Crystal; Space group; Method; Result
AgAuSn2; P-3m1; MACE-MPA-0 (machine-learned potential); "VRH shear modulus G 13.07 GPa; modulus of elasticity (Hill average) 36.41 GPa; elastic stiffness c11 70.69 GPa; elastic stiffness c12 57.05 GPa; elastic stiffness c13 38.64 GPa; elastic stiffness c33 99.22 GPa"
ZrTiN; Pmn21; PET-OMat-S (machine-learned potential); "VRH shear modulus G 106.5 GPa; modulus of elasticity (Hill average) 266.5 GPa; isotropic Poisson ratio (VRH) 0.251; longitudinal acoustic velocity (polycrystalline average) 7.360 km/s; polycrystalline transverse sound velocity 4.246 km/s; Debye temperature from elastic constants 577.7 K"
niobium iron antimonide half-Heusler; -; DFT-PBEsol; "VRH shear modulus G 87.18 GPa; modulus of elasticity (Hill average) 225.9 GPa; elastic stiffness c11 341.5 GPa; elastic stiffness c12 105.2 GPa; elastic stiffness c44 71.01 GPa"
xenotime yttrium phosphate; -; PET-OMAD-S (machine-learned potential); "VRH shear modulus G 65.33 GPa; modulus of elasticity (Hill average) 170.1 GPa; elastic stiffness c11 262.4 GPa; elastic stiffness c12 32.81 GPa; elastic stiffness c13 94.15 GPa; elastic stiffness c33 356.9 GPa"